* Mn2CrIr2CuGa2 [#115]: r2SCAN meta-GGA (remark: doubtful: it includes the strain energy of another functional's geometry) formation energy -0.3 eV per atom
* Y3Sc2Ga2N7 [#139]: GGA-PBEsol formation energy -1.3 eV per atom
* MgAu5Ag2 [#139]: r2SCAN meta-GGA formation energy -0.2 eV per atom
* Pb3ZnS4 [#166]: TM (remark: doubtful: it includes the strain energy of another functional's geometry) formation energy -0.5 eV per atom
* In3Ga4PAs6 [R3m]: GGA-PBEsol formation energy -0.2 eV per atom
* K2SrSb2O7 [I4/mmm]: MS2 formation energy -2.0 eV per atom
* ZnHg4S5 [P3m1]: PET-OMAD-S (machine-learned potential) formation energy -0.3 eV per atom
* Co2Ag2GaSb [#187]: r2SCAN meta-GGA (remark: doubtful: it includes the strain energy of another functional's geometry) formation energy 0.3 eV per atom
* NiTaMo4 [#65]: r2SCAN meta-GGA formation energy 0.1 eV per atom
* CuNiAl [#156]: PET-OMat-S (machine-learned potential) formation energy 0.0 eV per atom
* ZrNb2Mn3 [I4/mmm]: BEEF-vdW formation energy -0.1 eV per atom
* CaPdCl4 [#140]: r2SCAN meta-GGA formation energy -1.6 eV per atom
* GaBN2 [#12]: DFT-LDA (remark: doubtful: it includes the strain energy of another functional's geometry) formation energy -0.7 eV per atom
* CsRbNiC2 [#187]: MS0 formation energy 0.2 eV per atom
* MnFe4Pt3 [#6]: rMS-RPBEl (remark: doubtful: it includes the strain energy of another functional's geometry) formation energy -0.2 eV per atom
* Zr2V2C3 [C2/m]: GGA-PBEsol formation energy -0.8 eV per atom